crystal	symmetry	system	functional	lowest optical phonon at the zone centre (negative if imaginary) [cm⁻¹]
antifluorite Mg2Sn	-	at a pressure of 1 GPa	revPBE	191.0
InAlP2	P3m1	on the lattice of GaAlP2	PET-MAD-S 1.6+D3(BJ) (machine-learned potential)	57.06